Computed values

FeCo2Ga4 in I4/mmm, #139 (-2.4% biaxial strain in the (001) plane) was studied in PBEsol, where its volume equals 12.6 Å³/atom.
Within PBEsol, Ta6O in C2/m, #12 (at 3 GPa) is found to have a volume of 15.9 Å³/atom.